Within HSE06, Mg2Hg2ZnSe5 [R3m] is found to have a computed E<sub>g</sub> of 1.2 eV.
Within HISS, AgHg2GaO4 [I-42m] (remark: doubtful) is found to have a computed E<sub>g</sub> of 1.0 eV.
Within M06-2X, magnesium dicarbide [P4<sub>2</sub>/mnm] ((001) plane strained biaxially by -0.5%) is found to have a computed E<sub>g</sub> of 6.6 eV.
Within rVV10+SOC, MoAuSe<sub>4</sub> [P2/m] is found to have a computed E<sub>g</sub> of 0.0 eV.
Experimentally, Ar (solid) at ambient pressure has a band gap of 14.2 eV (ionization to conduction band bottom). Within r²SCAN, hcp argon (P = 8 GPa) is found to have a computed E<sub>g</sub> of 10.5 eV.
Within HISS, LaYAl<sub>2</sub> [P4/mmm] is found to have a computed E<sub>g</sub> of 0.0 eV.
Within optB86b-vdW, YGe<sub>3</sub> [Cmcm] (uniaxial [010] strain of +2%) is found to have a computed E<sub>g</sub> of 0.0 eV.
Within HSE06, lutetium orthotantalate [P2/c] is found to have a computed E<sub>g</sub> of 6.1 eV.
Within rSCAN, dicesium selenide [Fm-3m] is found to have a computed E<sub>g</sub> of 2.1 eV.
TiWNi<sub>2</sub>Zn<sub>2</sub> [P-3m1] was studied in HSEsol+SOC, where its computed E<sub>g</sub> equals 0.0 eV.
iodine dioxide fluoride [Cc] was studied in DD-r2SCANH, where its computed E<sub>g</sub> equals 4.5 eV.
Within HSE06, ordered Hf<sub>0.5</sub>Ti<sub>0.5</sub>Si [Amm2] is found to have a computed E<sub>g</sub> of 0.0 eV.